compound, case, method, remark, C_Q(⁶⁷Zn) [MHz], electric field gradient asymmetry parameter
a-InGaZnO4 at a low density of 5.53 g/cm³, "Zn atom (bonded to 4 O at 1.87 to 2.31 Å), defect-free, quenched sample 2", DFT (r2SCAN), such values missed their lab check; a learned potential made the glass, 42.3, 0.79